We ran r²SCAN on Mg<sub>2</sub>PdIn<sub>2</sub> (I4<sub>1</sub>/amd, no. 141) and found that its free-carrier plasma energy without interband screening is 6.93 eV, its minimum unscreened plasma energy over polarizations is 6.72 eV, its lowest plasmon energy is 10.84 eV, its plasmonic figure of merit −ε′/ε″ at 633 nm is 1.2, its solar energy absorption of an opaque layer is 21 % and its visible light transmittance of a 10 nm film is 25 %.
We ran r²SCAN on MgAuAl3 (I4mm) (remark: metallic, and in good metals electrons carry most of the heat) and found that its Pugh's ratio B/G is 2.18, its longitudinal sound velocity v<sub>L</sub> is 4.91 km/s, its transverse sound velocity is 2.62 km/s, its v<sub>m</sub> is 2.93 km/s, its Debye temp. is 328 K and its minimal lattice thermal conductivity (k<sub>min</sub>) is 0.80 W m-1 K-1.
We ran r²SCAN on V<sub>4</sub>MnRu (P4/mmm, no. 123) and found that its NN V–Mn separation is 2.56 angstrom, its first-neighbor distance r(V–V) is 2.57 angstrom and its NN V–Ru separation is 2.59 angstrom.
We ran r²SCAN on Au7Zn2Al (P3m1) and found that its theoretical band gap is 0.00 eV.
When La<sub>3</sub>SnTe<sub>2</sub> (Immm, no. 71) is calculated with r2SCAN+rVV10, the reflectivity at 450 nm is 31 %, the reflectivity at 550 nm is 36 %, the reflectivity at 633 nm is 35 % and the reflectivity at 650 nm is 35 %.
When V<sub>5</sub>MoRu<sub>4</sub> (P4/mmm, no. 123) is calculated with r²SCAN, the per-atom electron population of the occupied V(3d) states is 3.8, the barycentre of the filled part of the V 3d band referenced to the Fermi energy is -2.60 eV, the per-atom electron population of the occupied Mo(4d) states is 5.4, the barycentre of the filled part of the Mo 4d band referenced to the Fermi energy is -2.68 eV, the per-atom electron population of the occupied Ru(4d) states is 7.3 and the barycentre of the filled part of the Ru 4d band referenced to the Fermi energy is -3.51 eV.
We ran r²SCAN on CdZr2TeO8 (Cmmm) and found that its electron density-of-states effective mass is 1.8 m0, its N<sub>c</sub> at 300 K is 6.3e+19 per cm³, its splitting between the lowest and second-lowest conduction bands is 1.82 eV, its m<sub>h</sub>* is 1.1 m0, its hole density-of-states effective mass is 2.8 m0 and its effective density of states for holes at T = 300 K is 1.2e+20 per cm³.
When NbPt<sub>12</sub>In<sub>3</sub> (P4/mmm, no. 123) is calculated with r²SCAN, the per-atom electron population of the occupied Nb(4d) states is 4.0, the barycentre of the filled part of the Nb 4d band referenced to the Fermi energy is -3.95 eV, the per-atom electron population of the occupied Pt(5d) states is 9.0, the barycentre of the filled part of the Pt 5d band referenced to the Fermi energy is -3.35 eV, the per-atom electron population of the occupied In(5s) states is 1.2 and the barycentre of the filled part of the In 5s band referenced to the Fermi energy is -6.38 eV.
We ran r²SCAN on Ni<sub>3</sub>Cu<sub>4</sub>Ge<sub>2</sub> (P-62m, no. 189) and found that its Im ε<sub>inter</sub> at ħω = 0.5 eV is 107, its Im ε<sub>inter</sub> at ħω = 0.75 eV is 77, its Im ε<sub>inter</sub> at ħω = 1 eV is 45, its Im ε<sub>inter</sub> at ħω = 1.25 eV is 32, its Im ε<sub>inter</sub> at ħω = 1.5 eV is 24 and its Im ε<sub>inter</sub> at ħω = 2 eV is 15.
When Na<sub>2</sub>ICl (R-3m, no. 166) is calculated with r2SCAN+rVV10, the magnitude of the I quadrupole coupling constant is 156 MHz, the I NQR frequency ν<sub>NQR</sub> (highest line) is 46.9 MHz, the principal EFG component V<sub>zz</sub> at the Cl site is -2.48 ×10²¹ V/m², the EFG asymmetry parameter η at the Cl site is 0.00, the magnitude of the Cl quadrupole coupling constant is 4.90 MHz and the Cl NQR frequency ν<sub>NQR</sub> (highest line) is 2.45 MHz.
We ran r2SCAN+rVV10 on C<sub>14</sub>H<sub>15</sub>Br<sub>2</sub>NO (P-1, no. 2) and found that its per-atom electron population of the occupied C(2p) states is 2.8, its occupied C 2p band center relative to the valence band maximum is -4.81 eV, its per-atom electron population of the occupied H(1s) states is 0.7, its occupied H 1s band center relative to the valence band maximum is -5.03 eV, its per-atom electron population of the occupied O(2p) states is 4.7 and its occupied O 2p band center relative to the valence band maximum is -2.72 eV.
We ran r2SCAN+U on Ba<sub>2</sub>Ti<sub>2</sub>O<sub>5</sub> (Pmmm, no. 47) and found that its NN Ti–O separation is 1.97 angstrom and its NN Ba–O separation is 2.79 angstrom.
When HgH2P4O12 (P21/c) is calculated with r²SCAN, the theoretical minimum direct band gap with spin-orbit coupling is 4.08 eV.
When NaGaO<sub>2</sub> (R-3m, no. 166) is calculated with r²SCAN, the m<sub>e</sub>* is 0.33 m0.
We ran r²SCAN on Ba6Y3Cu9O20 (Pmmm) and found that its PDOS(E<sub>F</sub>) of barium 5d orbitals per eV per atom of Ba is 0.037, its PDOS(E<sub>F</sub>) of yttrium 4d orbitals per eV per atom of Y is 0.006, its PDOS(E<sub>F</sub>) of copper 3d orbitals per eV per atom of Cu is 0.46 and its PDOS(E<sub>F</sub>) of oxygen 2p orbitals per eV per atom of O is 0.27.
When La<sub>2</sub>O<sub>2</sub>Se (P-3m1, no. 164) is calculated with r²SCAN, the shear modulus is 50.4 GPa, the elastic modulus (E) is 129 GPa, the Poisson ratio (ν) is 0.28, the calculated density is 6.20 g/cm^3, the hydrostatic bulk modulus is 97.5 GPa and the universal elastic anisotropy (A<sub>U</sub>) is 0.16.